r2SCAN run on Zn2Ga3Al4 (C2/m) finished: interband ε2 (3 eV) = 6.3, interband ε2 (5 eV) = 1.1
r2SCAN run on Zr4CuSnC2 (P-6m2) finished: interband ε2 (3 eV) = 15, interband ε2 (5 eV) = 9.4
r2SCAN run on SrNiZn2 (Cmcm) finished: interband ε2 (0.5 eV) = 65, interband ε2 (0.75 eV) = 33, interband ε2 (1 eV) = 32, interband ε2 (1.25 eV) = 20, interband ε2 (1.5 eV) = 16, interband ε2 (2 eV) = 12
r2SCAN run on La2MgGa (Cmcm) finished: interband ε2 (0.5 eV) = 40, interband ε2 (0.75 eV) = 46, interband ε2 (1 eV) = 49, interband ε2 (1.25 eV) = 37, interband ε2 (1.5 eV) = 27, interband ε2 (2 eV) = 25
r2SCAN run on Pt2TiSn (Cmcm) finished: interband ε2 (3 eV) = 17, interband ε2 (5 eV) = 10
r2SCAN run on Au2InGa2 (P63/mmc) finished: interband ε2 (3 eV) = 10, interband ε2 (5 eV) = 3.6
r2SCAN run on La2YCu2 (P4/mbm) finished: interband ε2 (3 eV) = 7.9, interband ε2 (5 eV) = 5.4
r2SCAN run on ZrTiSbAs (P-6m2) finished: interband ε2 (3 eV) = 16, interband ε2 (5 eV) = 9.2
r2SCAN run on Ta12W (R-3m) finished: interband ε2 (3 eV) = 18, interband ε2 (5 eV) = 11
r2SCAN run on TiVMn (Imma) finished: interband ε2 (3 eV) = 20, interband ε2 (5 eV) = 9.2
r2SCAN run on Y2Ni4InSn3 (P-4m2) finished: interband ε2 (3 eV) = 10, interband ε2 (5 eV) = 8.6
r2SCAN run on Mn2FeSi (I4/mmm) finished: interband ε2 (3 eV) = 17, interband ε2 (5 eV) = 8.6
r2SCAN run on Ta2Pd8Al (Immm) finished: interband ε2 (3 eV) = 24, interband ε2 (5 eV) = 8.0
r2SCAN run on Ni2PtSn (P4/mmm) finished: interband ε2 (0.5 eV) = 22, interband ε2 (0.75 eV) = 46, interband ε2 (1 eV) = 60, interband ε2 (1.25 eV) = 64, interband ε2 (1.5 eV) = 54, interband ε2 (2 eV) = 28
r2SCAN run on La3Ni2IrZn3 (P-62m) finished: interband ε2 (0.5 eV) = 90, interband ε2 (0.75 eV) = 54, interband ε2 (1 eV) = 48, interband ε2 (1.25 eV) = 35, interband ε2 (1.5 eV) = 26, interband ε2 (2 eV) = 16
r2SCAN run on Sc3Co2Cu (P4/mmm) finished: interband ε2 (0.5 eV) = 22, interband ε2 (0.75 eV) = 12, interband ε2 (1 eV) = 17, interband ε2 (1.25 eV) = 18, interband ε2 (1.5 eV) = 14, interband ε2 (2 eV) = 14
r2SCAN run on TiRuPtZn (F-43m) finished: interband ε2 (3 eV) = 32, interband ε2 (5 eV) = 9.4
r²SCAN+rVV10 run on Au2InGaSe4 (I-4) finished: interband ε2 (0.5 eV) = 4.4, interband ε2 (0.75 eV) = 4.2, interband ε2 (1 eV) = 4.1, interband ε2 (1.25 eV) = 4.4, interband ε2 (1.5 eV) = 5.1, interband ε2 (2 eV) = 9.2
r2SCAN run on Sc6CO2N2 (C2/m) finished: interband ε2 (3 eV) = 5.6, interband ε2 (5 eV) = 5.7
r2SCAN run on CaNi4Ga8 (I4/mmm) finished: interband ε2 (3 eV) = 19, interband ε2 (5 eV) = 11
r2SCAN run on TiCuGeSi (P4/nmm) finished: interband ε2 (0.5 eV) = 43, interband ε2 (0.75 eV) = 24, interband ε2 (1 eV) = 25, interband ε2 (1.25 eV) = 26, interband ε2 (1.5 eV) = 33, interband ε2 (2 eV) = 23
r2SCAN run on LaOTeS2 (P4/nmm) finished: interband ε2 (3 eV) = 2.2, interband ε2 (5 eV) = 2.8
r2SCAN run on Hf2PtCu3 (P4mm) finished: interband ε2 (3 eV) = 15, interband ε2 (5 eV) = 13
r2SCAN run on TaMoFe (P4/nmm) finished: interband ε2 (3 eV) = 22, interband ε2 (5 eV) = 15
r2SCAN run on CoRh4ZnGa2 (P4/mmm) finished: interband ε2 (3 eV) = 15, interband ε2 (5 eV) = 5.5
r2SCAN run on CaNi6Ga6 (Immm) finished: interband ε2 (0.5 eV) = 75, interband ε2 (0.75 eV) = 44, interband ε2 (1 eV) = 40, interband ε2 (1.25 eV) = 33, interband ε2 (1.5 eV) = 27, interband ε2 (2 eV) = 15
r2SCAN run on Ti3NbC2 (R-3m) finished: interband ε2 (0.5 eV) = 34, interband ε2 (0.75 eV) = 27, interband ε2 (1 eV) = 29, interband ε2 (1.25 eV) = 25, interband ε2 (1.5 eV) = 25, interband ε2 (2 eV) = 18
r2SCAN run on Ni5Zn3 (Cmmm) finished: interband ε2 (3 eV) = 8.9, interband ε2 (5 eV) = 8.3
r2SCAN run on Sc6IrZn5 (Cmmm) finished: interband ε2 (0.5 eV) = 49, interband ε2 (0.75 eV) = 19, interband ε2 (1 eV) = 13, interband ε2 (1.25 eV) = 18, interband ε2 (1.5 eV) = 20, interband ε2 (2 eV) = 17
r2SCAN run on BaSrPdSi3 (Fmmm) finished: interband ε2 (3 eV) = 13, interband ε2 (5 eV) = 5.9
r2SCAN run on Y2RuIrGa (Imm2) finished: interband ε2 (3 eV) = 17, interband ε2 (5 eV) = 7.1
r2SCAN run on PdCu4Au3 (Pmma) finished: interband ε2 (3 eV) = 8.2, interband ε2 (5 eV) = 4.7